Calculated properties

[r2SCAN on r2SCAN+rVV10 geometries] bare Al(111) slab, O atom (bonded to H and C, and to Al of the surface) of intact adsorbed acetic acid, coverage 0.91 per nm²: Bader charge of O (ground state) = -1.28 e, Bader charge of O (with the core hole, counting its charge) = -0.85 e, adsorbate's gain of Bader electrons with the core hole (which overstates the charge transfer) = 0.43
[PBEsol ΔSCF on r2SCAN geometries] 4H-silicon carbide, O_C center, 4H polytype, charge +2, on the C site with 4 Si at 1.88 to 1.90 Å, atom: Si with 3 C at 1.84 Å and 1 O at 2.00 Å, 2.0 Å from the defect (remark: such values missed their lab check; the frozen core may make Si's shifts 10 to 20% too large): core-level Si 2p binding-energy shift (relative to the same site in the perfect crystal) = 1.74 eV, core-level Si 2p binding-energy shift (relative to the mean over Si's sites in the perfect crystal) = 1.72 eV
[PW6B95-D3(BJ)//ωB97X-D3(BJ)] gas-phase reaction HfCp2Cl2 + HOSiH2OSiH2OH → Hf(OSiH2OSiH2OH)Cp2Cl + HCl, second reactant: a molecular model of a pair of neighbouring silanols; surface modeled: silica (remark: not checked against measurements): reaction enthalpy at 298 K = -11.7 kJ/mol
[PBEsol ΔSCF on r2SCAN+rVV10 geometries] hydroxylated bixbyite In2O3(111), with 3.4 bridging OH per nm², surface In atom (bonded to 5 O; 1.5 Å below the adsorbate-free surface's top heavy atom) beside the adsorbed product of the step OH* + aniline → NHPh* + H2O, coverage 0.56 per nm² (remark: the product may have lower forms): core-level In 3d5/2 binding-energy shift (relative to the substrate's own line) = 0.25 eV
[HSE06 (relaxed in HSE06)] molecular N2 at an interstitial site in a-In-Ga-O (In:Ga atomic ratio 2:1), at a site beside a void where it rests at charge 0 as an N2 molecule, with N bonded to no metal, and N bonded to In at 2.48 Å, Fermi level at the conduction band minimum, against N2 gas (remark: a learned potential made the glass; not checked against measurements; without dispersion; one site in one model): formation energy (charge 0) = 2.80 eV
[HSE06-D3(BJ)//r2SCAN+rVV10] hydroxylated (-111) surface of monoclinic ZrO2, with 4.5 bridging OH groups per nm², MoO2Cl2 adsorbed on a full inhibitor layer of acetic acid (bound by AcOH + OH* → C2H3O2* + H2O; 4.5 per nm²), less one molecule per cell,, 1.33 nm² cell (remark: not checked against measurements; includes a rearrangement of the surface): molecular adsorption energy (negative if bound) = -2.14 eV
[r2SCAN-D4//PBE0-D3(BJ)] the gas-phase reaction Al(CH3)Br2 → AlBr + CH3Br (remark: not checked against measurements): reaction enthalpy at 298 K = 302.5 kJ/mol
[r2SCAN ΔSCF on r2SCAN+rVV10 geometries] fully oxygen-covered TiN(111), with the O adatoms extending the N sublattice and a third of them carrying H, Cl atom (in ClMoO2; bonded to Mo) of the adsorbed product of the step O-H* + MoO2Cl2 → O-MoO2Cl* + HCl, coverage 1.08 per nm² (remark: its lab check passed, but had no case like this; an idealized termination; the product may have lower forms): core-level Cl 2p3/2 binding energy (from the Fermi level, calibrated to one measured line) = 199.02 eV
[LDA on PBEsol geometries] titanium aluminide (P4/mmm), chemical (antisite) disorder, long-range order parameter 0.90, where 1 is ordered and 0 random: density of states at the Fermi level = 0.87 states/(eV atom), energy above the perfect crystal = 0.026 eV/atom
[HSE06 ΔSCF on r2SCAN+rVV10 geometries] a-Al2O3 with OH coverage of 7.2 nm⁻², C atom (bonded to O and 2 C; one of 2 alike) of intact adsorbed acetylacetone (enol), coverage 0.90 per nm² (remark: one small patch, and a learned potential made the glass; the surface is metastable, as it has a lower form; less sure, as electrons probably drifted into a level that the hole pulls down): core-level C 1s binding energy (from the vacuum level of the adsorbate-free surface, calibrated to one measured line) = 293.35 eV
[RPBE] B2 ruthenium aluminide (remark: not checked against measurements): electron-phonon coupling constant λ = 0.366, transport electron-phonon coupling constant λ_tr = 0.394, logarithmic average phonon energy ω_log = 18.1 meV
[rev-vdW-DF2 with HSE06 band edges] ordered Ga0.125Al0.875N (Cm), Na_Al center, an ordered alloy, on the 2a site with 4 N neighbours at a mean 1.90 Å, with the pure elements as reservoirs (remark: a lower state may be missing; not converged with the cell's size; not checked against measurements): formation energy with Fermi level in mid gap = 5.65 eV, most stable charge with Fermi level in mid gap = -2 e
[r2SCAN+rVV10] organosilicate glass (SiCOH) with CH2 as a quarter of its bridges (modelled as Si32C16O48H32), reaction Si-O + HF → Si-F + H-O of one molecule with one Si-O bond, at one 1.63 Å bond picked for a low transition state, with the attacked Si bonded to 3 O and 1 C, and the leaving O to 2 Si at an angle of 138° to the bond, in the product (remark: the glass is a bond-switching model): distance from the attacked Si to the leaving O = 3.72 Å, distance from the attacked Si to the molecule's F = 1.60 Å, distance from the molecule's F to the transferred H = 1.67 Å, distance from the leaving O to the transferred H = 0.97 Å
[rev-vdW-DF2] adsorbed SiHCl2 on tetragonal MoSi2(112) (Si termination, 9.7 N/nm² preadsorbed), 1.24 nm² cell (remark: the surface itself rearranges; the layer has a lower arrangement that the search missed; may include a further rebuilding of the surface): net Bader charge on the adsorbate = -0.38 e, work function change on adsorption = -0.28 eV, highest harmonic wavenumber of the adsorbate = 2167 cm-1
[r2SCAN+rVV10] 1-dimethylamino-2-methyl-2-propanol adsorbed on bare Cu(111), coverage 1.14 per nm², intact: shortest bond from adsorbate N to surface Cu = 2.34 Å, shortest bond from adsorbate O to surface Cu = 2.17 Å, largest change in C-N bond length on adsorption = 0.016 Å, largest change in C-O bond length on adsorption = 0.016 Å
[r²SCAN] indium gallium zinc oxide (R3m), As_Ga center (remark: this charge state isn't settled): Bader charge of the As atom (defect charge +2) = 2.84 e, Bader charge of the As atom (defect charge 0) = 1.85 e
[LC-ωPBE-D3(BJ)/SMD//B3LYP-D4] the aqueous cleavage of the Si-C bond of Si(OH)3-CH=CH2 (a cluster model of a low-k film, as made or after a plasma) by HF2⁻, 3 further explicit waters, etchant at 1 mol/L, associative path (remark: this method missed its lab check): Gibbs energy of the reactant complex relative to the separated reactants (25 °C) = 13.8 kJ/mol, Gibbs energy of the first transition state relative to the separated reactants (Si-F forms, 25 °C) = 62.8 kJ/mol, Gibbs energy of the intermediate relative to the separated reactants (adduct, 25 °C) = 38.7 kJ/mol, Gibbs energy of the second transition state relative to the separated reactants (Si-C breaks and H transfer, 25 °C) = 129.7 kJ/mol, Gibbs energy of the product complex relative to the separated reactants (25 °C) = -83.1 kJ/mol
[r²SCAN] amorphous Ga-Zn-O with Ga:Zn = 1:1, O atom (bonded to 2 Ga and 2 Zn; 2.64 Å from the defect) at an O vacancy (charge +2; the missing O was bonded to 1 Ga and 3 Zn; nearest metals Ga at 2.5 Å, Zn at 2.6 Å, Zn at 2.7 Å, Zn at 2.8 Å and Ga at 3.6 Å) (remark: not checked against measurements; a learned potential made the glass; includes a lasting rearrangement of the glass; without the cell's charged background, about 0.2 eV higher per unit of positive charge; with the core hole its sign may differ): initial-state O 1s binding-energy shift (relative to its element's mean in the defect-free film) = 0.60 eV, initial-state O 1s binding-energy shift (relative to the same atom without the defect) = 0.69 eV
[HSE] wurtzite GaN (P63mc), Co on Ga's site, charge 0, spin 2, about Cs symmetry, nucleus: Ga with 4 N at 1.94 to 1.95 Å, 3.18 Å from the atom with the most spin, mean of 2 alike, the lower in isotropic coupling's size of 2 such: quadrupole coupling eQVzz/h of ⁶⁹Ga = 1.62 MHz, field-gradient asymmetry η = 0.82, net spin on the atom (in its Voronoi cell) = 0.006 electrons, net p spin on the atom (in its PAW sphere) = 0.002 electrons, net d spin on the atom (in its PAW sphere) = 0.004 electrons
[r2SCAN+rVV10] amorphous SiO2 with 4.1×10¹⁴ OH/cm², inhibitor layer of hexafluoroacetylacetone (enol) (bound by Hhfac + OH* → C5HO2F6* + H2O), 1.45 nm² cell, 0.7 molecules per nm² (remark: one patch of a glass that a learned potential made; the slab has a lower form; this layer may not form): fraction of the surface covered by the molecules' van der Waals spheres = 0.30, diameter of the widest opening = 7.9 Å, mean height of the molecules' top atoms above the surface = 2.3 Å
[transition-state theory on r2SCAN+rVV10] a-GeO2, reaction Ge-O + H2O → Ge-OH + H-O of one molecule with one Ge-O bond, at one 1.75 Å bond picked as typical, with the attacked Ge bonded to 4 O, and the leaving O to 2 Ge at an angle of 122° to the bond (remark: not checked against measurements; a learned potential made the glass; other bonds change too; the attacked bond doesn't fully break; no tunnelling or back reaction): log10 of the rate per bond in s⁻¹ (in equilibrium with the gas at 1 bar, 400 °C) = -0.9, log10 of the rate per bond in s⁻¹ (in equilibrium with the gas at 1 bar, 900 °C) = 1.6
[optB88-vdW//rev-vdW-DF2] layer of Br adatoms on C54-TiSi2(131) with Si/Ti termination (lattice constants a < b < c), 1.11 nm² cell (remark: not checked against measurements): mean formation energy per adsorbate (0.9 per nm², against Br2(g)) = -2.60 eV, mean formation energy per adsorbate (1.8 per nm², against Br2(g)) = -2.57 eV, mean formation energy per adsorbate (2.7 per nm², against Br2(g)) = -2.56 eV, mean formation energy per adsorbate (4.5 per nm², against Br2(g)) = -2.33 eV, mean formation energy per adsorbate (5.4 per nm², against Br2(g)) = -2.27 eV, mean formation energy per adsorbate (7.2 per nm², against Br2(g)) = -1.96 eV
[LAK on r2SCAN geometries] amorphous In-Ga-Zn oxide (In:Ga:Zn = 3:1:1), O atom (bonded to 2 In and 1 Ga at 1.86 to 2.19 Å), defect-free, quenched sample 2 (remark: such values missed their lab check; a learned potential made the glass): quadrupole coupling C_Q of ¹⁷O = 4.28 MHz
[LC-ωPBE-D3(BJ)/SMD//B3LYP-D4] the aqueous reaction H2O + V(O)(OH)2(OV(O)(OH)2) → V(O)(OH)3 + V(O)(OH)3, undissociated molecules at 1 mol/L in pure water, no explicit solvent (remark: checked against only a few measurements): Gibbs energy of reaction at 25 °C = 4.8 kJ/mol
[rev-vdW-DF2] the reaction AlF* + H* → Al* + HF* on Ir(111) (remark: this method puts whole depositions too far uphill): reaction energy (each species adsorbed separately) = 2.42 eV
[B2GP-PLYP-D3(BJ)//ωB97X-D3(BJ)] dissociative electron attachment to gas-phase OsO2Cl yielding OsOCl⁻ + O (remark: not checked against measurements): thermochemical threshold energy at 0 K = 3.97 eV
[transition-state theory on HSE06-D3(BJ)//r2SCAN+rVV10] monolayer MoS2, with one top S in 16 missing, etch step CHF3(g) → CHF2 (on 1 S) + F (on 2 Mo) (CHF3 breaking its C-F bond), 1.40 nm² cell (remark: not checked against measurements): log10 of the rate of crossing the barrier in s⁻¹ (from the gas at 1 Torr, per free site, 25 °C) = -25.5, log10 of the rate of crossing the barrier in s⁻¹ (from the gas at 1 Torr, per free site, 250 °C) = -13.4, log10 of the rate of crossing the barrier in s⁻¹ (from the gas at 1 Torr, per free site, 600 °C) = -6.7, log10 of the rate constant of crossing the barrier in s⁻¹ (from the adsorbed state, 25 °C) = -18.7, log10 of the rate constant of crossing the barrier in s⁻¹ (from the adsorbed state, 250 °C) = -5.4
[ωB97M-V/SMD//B3LYP-D4] conversion of Si(CH3)2(OSiH3)2 and HF to SiF(CH3)2(OSiH3) and SiH3(OH) in an aqueous medium, undissociated molecules at 1 mol/L in pure water, no explicit solvent (remark: checked against only a few measurements; the continuum hydrates HF too weakly): Gibbs energy of reaction at 25 °C = -33.5 kJ/mol, electronic energy of reaction = -27.9 kJ/mol
[ωB97X-D3(BJ)] gaseous Mo(CO)3(CNMe)⁻, doublet, anion of: tricarbonyl(methyl isocyanide)molybdenum: highest Hirshfeld spin population on one carbonyl ligand = 0.21, Hirshfeld spin population on the methyl isocyanide ligand = 0.46
[LDA on r2SCAN geometries] yttrium (P63/mmc), glide on (10-10) with slip vector 1/3[-12-10] (remark: not checked against measurements): unstable stacking fault energy (relaxed only along the normal) = 171 mJ/m²
[r2SCAN+rVV10] an SnS-type monolayer of SnSe, at -2% biaxial strain, uniform polarization reversal at fixed lattice, at the transition state (remark: not checked against measurements): shortest Sn-Se distance (Sn with 5 neighbors) = 2.68 Å, longest Sn-Se distance (Sn with 5 neighbors) = 3.09 Å
[r²SCAN] interstitial Cu in amorphous Ge2As3Se5, charge +1, mean over cells' lowest sites (remark: this method missed its lab check; a learned potential made the glass; the guest binds to a flaw of the glass in some cells): distance from Cu to its nearest atom = 2.35 Å